| Crystal | Case | Theory | Remark | Result |
|---|---|---|---|---|
| the reaction CH3C(CH2)C(C)CH2* → CH2C(C)C(CH2)CH2* + H* on Ru(10-15) | - | RPBE//rev-vdW-DF2 | - | activation energy from the adsorbed reactant 0.91 eV |
| H-transfer step from adsorbed CH4 to the Rh(111) surface, CH4* → CH3* + H* | - | optB88-vdW//rev-vdW-DF2 | the same calculation in rev-vdW-DF2 missed its lab check | activation energy from the adsorbed reactant 0.72 eV; E_TS − E(gas-phase reactant) 0.53 eV |
| reaction Al(acac)(CH3)2* → Al(CH3)2* + acac* on Mo(110) | acac: acetylacetonate | r2SCAN+rVV10//rev-vdW-DF2 | the same calculation in rev-vdW-DF2 missed its lab check | activation energy from the adsorbed reactant 0.52 eV; E_TS − E(gas-phase reactant) -2.88 eV |
| F-transfer step from adsorbed SiF4 to the Ir(211) surface, SiF4* → SiF3* + F* | - | rev-vdW-DF2 | this method missed its lab check | activation energy from the adsorbed reactant 0.72 eV; E_TS − E(gas-phase reactant) 0.48 eV |
| nitrogen loss from adsorbed CH2N (CH2N* → CH2* + N*) on the Si/Ti-terminated C54-TiSi2(131) slab with bulk axes a < b < c | - | optB88-vdW//rev-vdW-DF2 | the same calculation in rev-vdW-DF2 missed its lab check | activation energy from the adsorbed reactant 1.38 eV |
| the reaction SiH3F* → SiH2F* + H* on Si-terminated tetragonal WSi2(112) | - | rev-vdW-DF2 | this method missed its lab check | activation energy from the adsorbed reactant 0.26 eV; E_TS − E(gas-phase reactant) -0.02 eV |
| dissociation of adsorbed CH3CCH into adsorbed CH3C and CH on the Si-terminated Mo3Si(110) surface | - | RPBE//rev-vdW-DF2 | - | activation energy from the adsorbed reactant 1.14 eV; E_TS − E(gas-phase reactant) -0.24 eV |
| I-transfer step from adsorbed AlHI2 to the Cu(111) surface, AlHI2* → AlHI* + I* | - | rev-vdW-DF2 | this method missed its lab check | activation energy from the adsorbed reactant 0.07 eV; E_TS − E(gas-phase reactant) -2.15 eV |
| elementary step SiCl2N(C(CH3)(NCH3))(CH3)* → SiClN(C(CH3)(NCH3))(CH3)* + Cl* on CoSi(100) with mixed Co/Si termination | - | optB88-vdW//rev-vdW-DF2 | the same calculation in rev-vdW-DF2 missed its lab check | activation energy from the adsorbed reactant 0.72 eV |
| the reaction SiI3N(CH3)2* → SiI2N(CH3)2* + I* on Si-terminated TaSi2(10-12) | - | rev-vdW-DF2 | this method missed its lab check | activation energy from the adsorbed reactant 0.09 eV; E_TS − E(gas-phase reactant) -0.86 eV |
| I loss from SiCl3I* to give SiCl3* and I* on the Si-terminated (10-11) facet of hexagonal-phase MoSi2 | - | r2SCAN+rVV10//rev-vdW-DF2 | the same calculation in rev-vdW-DF2 missed its lab check | activation energy from the adsorbed reactant 0.42 eV; E_TS − E(gas-phase reactant) -0.13 eV |
| Cl-transfer step from adsorbed SiCl(CH3)2 to the W(110) surface, SiCl(CH3)2* → Si(CH3)2* + Cl* | - | rev-vdW-DF2 | this method missed its lab check | activation energy from the adsorbed reactant 0.04 eV |
| elementary step CHNH2* + * → CHNH* + H* on θ-CuAl2(001) with Al termination | - | RPBE//rev-vdW-DF2 | - | activation energy from the adsorbed reactant 1.46 eV |
| isomerization of cyclic CCHCHCHCHCH(ads) to CHCHCHCHCHC(ads) over N/Ti-terminated TiN (100) | - | r2SCAN+rVV10//rev-vdW-DF2 | the same calculation in rev-vdW-DF2 missed its lab check | activation energy from the adsorbed reactant 2.22 eV |
| reaction Ta((CH3)3CNH)(NH2)* → Ta((CH3)3CNH)(NH)* + H* on N-terminated ε-TaN(10-11) | - | r2SCAN+rVV10//rev-vdW-DF2 | the same calculation in rev-vdW-DF2 missed its lab check | activation energy from the adsorbed reactant 1.01 eV |
| the reaction CHOH* → COH* + H* on Si-terminated Mo5Si3(110) | - | r2SCAN+rVV10//rev-vdW-DF2 | the same calculation in rev-vdW-DF2 missed its lab check | activation energy from the adsorbed reactant 0.45 eV |
| formation of Mo(NH)Cl* and Cl* from Mo(NH)Cl2* on the Mo/N-terminated β-Mo2N(001) slab | - | RPBE//rev-vdW-DF2 | the top lies below the separated reactants or products | activation energy from the adsorbed reactant -0.01 eV |
| the reaction SiF3I* → SiF3* + I* on Ni/Si-terminated NiSi(010) (axes b < a < c) | - | optB88-vdW//rev-vdW-DF2 | the same calculation in rev-vdW-DF2 missed its lab check | activation energy from the adsorbed reactant 0.28 eV; E_TS − E(gas-phase reactant) -0.19 eV |
| reaction TiCpCl2* → TiCl2* + (Cp)* on Al-terminated Al3Ti(110) | - | rev-vdW-DF2 | this method missed its lab check; DFT didn't follow the whole path; an earlier saddle may be higher | activation energy from the adsorbed reactant 1.39 eV |
| AlCl2I(ads) → AlClI(ads) + Cl(ads) on Al-terminated γ-TiAl(110) | - | r2SCAN+rVV10//rev-vdW-DF2 | the same calculation in rev-vdW-DF2 missed its lab check; the slab's lower magnetic state isn't used | activation energy from the adsorbed reactant 0.22 eV; E_TS − E(gas-phase reactant) -2.01 eV |
| the reaction Ta(C2H4)Br4* → TaBr4* + C2H4* on Al-terminated Al3Ta(110) | - | r2SCAN+rVV10//rev-vdW-DF2 | the same calculation in rev-vdW-DF2 missed its lab check | activation energy from the adsorbed reactant 0.59 eV |
| dissociation of cyclo[CH2CH2CH2CHCH]* into cyclo[CH2CH2CHCHCH]* and H* on the Ru/Si-terminated (110) slab of CsCl-type RuSi | - | r2SCAN+rVV10//rev-vdW-DF2 | the same calculation in rev-vdW-DF2 missed its lab check | activation energy from the adsorbed reactant 1.01 eV; E_TS − E(gas-phase reactant) -0.16 eV |
| the reaction SiH2CH3* → CH3* + SiH2* on Si-terminated CoSi2(111) | - | RPBE//rev-vdW-DF2 | - | activation energy from the adsorbed reactant 0.77 eV |
| CH3N(C)CH2(ads) → CH3NC(ads) + CH2(ads) on mixed-terminated (Al/Co) CoAl(110) | - | rev-vdW-DF2 | this method missed its lab check; the program warned about an electronic state | activation energy from the adsorbed reactant 0.94 eV |